Calculations on Hf8RhPd3 [P4/mmm] with r2SCAN yield an unscreened free-carrier plasma energy ħω_p of 4.17 eV, an unscreened plasma energy (minimum over polarisation directions) of 3.17 eV, an energy of the lowest-lying plasmon of 13.12 eV, a plasmonic FOM (−Re ε/Im ε) at 633 nm of 0.04, a solar absorptivity of the opaque material of 42 % and a VLT (10 nm film) of 20 %.

Calculations on NdPd2Ge2 [I4/mmm] with r2SCAN yield an unscreened free-carrier plasma energy ħω_p of 5.43 eV, an unscreened plasma energy (minimum over polarisation directions) of 4.65 eV, an energy of the lowest-lying plasmon of 14.54 eV, a plasmonic FOM (−Re ε/Im ε) at 633 nm of 0.34, a solar absorptivity of the opaque material of 42 % and a VLT (10 nm film) of 47 %.